With DFT-r2SCAN, we obtain for CaFeIn [No. 62] a V/N of 23.4 Å³/atom.
With DFT-r2SCAN, we obtain for PrZn3WN5 [Pna21] (remark: 4f levels left out) a theoretical band gap E$_{g}$ of 2.62 eV.
With r2SCAN+rVV10, we obtain for C$_{2}$Cu$_{4}$MnS$_{2}$ [No. 2] a heat of formation of -0.25 eV atom⁻¹.
Calculations on Re4Ge3 [I-43d] with DFT-r2SCAN yield a net magnetization of 0.00 Bohr magnetons per atom.
With r2SCANh, we obtain for Li$_{2}$PoS$_{3}$ [No. 15] a V/N of 19.9 Å³/atom.
Calculations on As$_{3}$S$_{6}$Sc [No. 143] with r2SCAN+rVV10 yield a heat of formation of -0.63 eV atom⁻¹.
Calculations on F$_{2}$NbSe [No. 2] with r2SCAN+rVV10 yield a V/N of 19.2 Å³/atom.
With r2SCAN+U, we obtain for orthorhombic CuGeO$_{3}$ a net magnetization of 0.00 Bohr magnetons per atom.
Calculations on TlFeO3 [P63/mmc] with DFT-HSE06 yield a theoretical band gap E$_{g}$ of 1.81 eV.
Calculations on CaCs$_{6}$Sn$_{8}$ [No. 205] with HSEsol yield a theoretical band gap E$_{g}$ of 2.10 eV.
Calculations on Cs$_{3}$HO$_{8}$Se$_{2}$ phase III with DFT-r2SCAN yield a net magnetization of 0.00 Bohr magnetons per atom.
With DFT-r2SCAN, we obtain for Ga$_{2}$Ge$_{3}$In [No. 38] a V/N of 21.9 Å³/atom.
With evGW0, we obtain for BLiO$_{4}$Si [No. 7] a theoretical band gap E$_{g}$ of 10.57 eV.
With DFT-r2SCAN, we obtain for CoFeLi$_{4}$S$_{4}$ [No. 8] a density of 2.62 g/cm³ and an atomisation energy per atom of 3.82 eV atom⁻¹.
With DFT-PBEsol, we obtain for FeGa$_{6}$La$_{2}$ [No. 225] a density of 7.26 g/cm³, a ΔE vs. competing phases of 14 meV per atom and a D(E$_{F}$) of 0.45 per eV per atom.
With DFT-r2SCAN, we obtain for CoN$_{4}$TaZn$_{3}$ [No. 1] a maximum on-site magnetic moment of 1.83 μ_B, a magnetisation μ$_{0M}$ of 0.20 T and a ferromagnetic stabilization energy relative to the lowest competing magnetic order of 2 meV per magnetic atom.
With DFT-r2SCAN, we obtain for BeCd$_{4}$O$_{5}$ [No. 113] a heat of formation of -1.56 eV atom⁻¹.
Calculations on Bi$_{2}$Ni$_{2}$S$_{5}$ [No. 11] with r2SCAN+rVV10 yield a V/N of 20.3 Å³/atom.
Calculations on BaFeZnAs2 [P4/nmm] with DFT-r2SCAN yield a density of 6.10 g/cm³, a ΔE vs. competing phases of 13 meV per atom, an atomisation energy per atom of 3.53 eV atom⁻¹ and a D(E$_{F}$) of 0.03 per eV per atom.
With DFT-PBEsol, we obtain for GeSc$_{2}$SnV$_{2}$ [No. 107] a V/N of 17.9 Å³/atom.
With r2SCAN+U, we obtain for B$_{2}$FeO$_{6}$V [No. 155] a net magnetization of 0.00 Bohr magnetons per atom.
With DFT-r2SCAN, we obtain for BaCaS$_{2}$ [No. 141] a theoretical band gap E$_{g}$ of 2.70 eV.
Calculations on the (11-23) surface plane of BeFe$_{4}$SiV$_{2}$ [No. 166] (spin polarisation off) with DFT-r2SCAN yield a surface formation energy of 3.74 J/m2.
Calculations on Te2SO7 [Pmn21] with G0W0 with spin-orbit coupling yield a theoretical band gap E$_{g}$ of 5.70 eV.